{"formula": "HgCaOS", "sg": "P63mc, hexagonal", "case": "-0.8% isotropic strain within the (0001) plane", "xc": "DFT-PBEsol", "elastic strain energy [meV per atom]": 0.866, "mean in-plane normal stress in the tension-positive convention [GPa]": -0.907}
{"formula": "tetragonal PbTiO3", "sg": "P4mm", "case": "-1% biaxial strain in the (001) plane", "xc": "DFT (LDA)", "elastic strain energy [meV per atom]": 1.493, "mean in-plane normal stress in the tension-positive convention [GPa]": -1.810}
{"formula": "HgBr2", "sg": "P42/nmc, tetragonal", "case": "-2% isotropic strain within the (001) plane", "xc": "PET-MAD-S 1.6+D3(BJ) (machine-learned potential)", "elastic strain energy [meV per atom]": 1.821, "mean in-plane normal stress in the tension-positive convention [GPa]": -0.413}
{"formula": "ordered MoS1.5Se0.5", "sg": "P3m1, trigonal", "case": "+3.6% [11-20] uniaxial strain", "xc": "PET-MAD-S 1.6+D3(BJ) (machine-learned potential)", "elastic strain energy [meV per atom]": 13.56, "uniaxial normal stress (compression negative) [GPa]": 6.482}